Compound  Symmetry  System  Functional  Remark  Result
Cd₂Zn₃  P-3m1  -  HSE06  -  calculated band gap E_g 0.00 eV
Rb₄AlGa₃Si₂Ge₂  Imm2  -  PBEsol  -  lowest Γ-point phonon frequency excluding acoustic modes (imaginary reported as negative) 44.72 cm^-1
Y₆Al₂N  Fm-3m  -  r2SCAN  doubtful: two programs disagree under PBEsol  total EPC strength λ 0.721
SnSTe  P6₃mc  uniaxial [1-100] strain of +2%  rVV10  without LO-TO splitting  highest-frequency Γ mode without LO–TO splitting 246 cm^-1